Calculated properties

DFT-PBEsol gives silicon replacing gallium (next to 1 As and 3 P) in InGa$_2$PAs$_2$ (No. 156) (25% Si-doped) (remark: doubtful) a net spin moment of the cell of 0.143 μB and a largest spin moment on one atom of 0.038 μB. DFT-PBEsol predicts that the (1 0 0) surface of TaNb$_3$N$_4$ (No. 44) (7.3-Å-thick slab) has a work function of 4.2 eV. DFT (LDA) gives Se$_2$SiO$_6$ (No. 14) a hole mass (harmonic mean over directions) of 2.661 m_e, a shear modulus (Hill average) of 36.73 GPa, a Young's modulus (Hill average) of 88.91 GPa, a Poisson's ratio (Hill average) of 0.210 and a longitudinal speed of sound in a polycrystal of 4.870 km/s. PBE+D3(BJ) predicts that the (11$\bar{2}$0) surface of AgInSTe (No. 160) (4.0-Å-thick slab) has an ionization energy of 5.8 eV. DFT-PBE predicts that SnGe$_3$S$_2$Te$_2$ (No. 6) has a bulk modulus of 22 GPa. DFT-PBEsol gives Hf2TiVN4 (Cmmm) an energy of formation of -1.7 eV/atom. PBE+D3(BJ) gives Cs$_3$LaLu$_2$S$_6$ (No. 12) (remark: doubtful: it includes the strain energy of another functional's geometry) an energy of mixing from CsLuS2 and CsLaS2 in the R-3m structure of 11.46 meV/atom. DFT (LDA) predicts that germanium replacing silicon (site 4 of 4) in TiTaSi$_4$ (No. 38) (8.33% Ge-doped) has a density of states within about 0.4 eV of the Fermi level of 0.437 states/eV per atom. DFT-PBE gives a neutral arsenic vacancy defect in SrMg$_2$As$_2$ (No. 164) (biaxial ε$_∥$ = -3%, (0001) plane in the ordered lattice's basis, cell size 30 atoms) a calculated widest gap near the Fermi level of 1.181 eV and a calculated gap between filled and empty levels of 0.000 eV. DFT-PBE gives platinum replacing cobalt in Fe$_7$Co (No. 229) (1-in-4 replacement) a density of states within about 0.4 eV of the Fermi level of 0.726 states/eV per atom, a spin polarisation near the Fermi level of -3.21 %, a net spin moment of the cell of 75.67 μB and a largest spin moment on one atom of 2.604 μB. DFT (LDA) predicts that a neutral Al-on-Sc antisite in Y2ScAlN4 (R-3m) (32-atom cell, from the pure elements) has a defect formation energy of 2.6 eV. DFT-PBE gives the neutral lithium interstitial in theta-Al$_2$O$_3$ (30-atom supercell) a calculated widest gap near the Fermi level of 4.373 eV and a calculated gap between filled and empty levels of 0.000 eV. In experiments on undoped Al2O3 (θ, C2/m), the band gap is 7.4 eV. WC gives SrSnPb2 (P4/mmm) a highest zone-centre vibration of the computed cell of 132.3 cm⁻¹. DFT-PBE predicts that a (001) slab of MnTe$_2$ (≈8 Å thick, Mn → Ti substitution at the outermost Mn sites) (remark: doubtful) has a density of states within about 0.2 eV of the Fermi level of 0.258 states/eV per atom and a spin polarisation near the Fermi level of -12.45 %. DFT-PBEsol predicts that magnesium replacing zinc in CuZn (No. 166) (1-in-16 replacement) has a substitution energy of 0.2 eV. DFT-PBEsol predicts that phosphorus replacing sulfur in Ge$_2$STe (No. 6) (12.5% P-doped) has a lattice constant a of 4.133 Å, a lattice constant b of 3.938 Å, a lattice constant c of 5.801 Å, a mean distance from the doped site to its 3 nearest neighbours of 2.499 Å and a change in volume per atom of -1.292 %. DFT (LDA) predicts that the (100) surface of TiBrCl (P4/nmm) (4.4 Å film) has a net moment of 0.7 μB/atom. hybrid DFT (HSE06) gives ZrHf$_3$O$_8$ (No. 21) a calculated band gap of 5.9 eV. DFT-PBE predicts that a neutral N vacancy in In4PN3 (P-43m) (32-atom cell) (remark: doubtful: the moment doesn't fit the electron count, so bands are partly filled on this k-mesh) has a net spin moment of the cell of 0.850 μB and a largest spin moment on one atom of 0.040 μB. MACE-MPA-0 (machine-learned potential) gives the (110) surface of TiIrSi2 (Pmc21) (8.9 Å film) a surface energy of 1.1 J/m2. DFT (r2SCAN) predicts that the (0 1 0) surface of InGa$_2$Al$_2$As$_5$ (No. 8) (6.2-Å-thick slab) has an ionization energy of 5.4 eV. DFT (LDA) gives the (0 1 0) surface of CoNiGeSi (No. 11) (8.1-Å-thick slab) a work function of 4.6 eV. optB86b-vdW predicts that Sn$_2$PtS$_3$Se$_3$ (No. 8) has a calculated smallest direct gap of 1.162 eV. DFT-PBEsol gives the (0 1 0) surface of Li$_2$GaAlO$_4$ (No. 12) (7.1-Å-thick slab) a surface energy of 1.9 J/m2.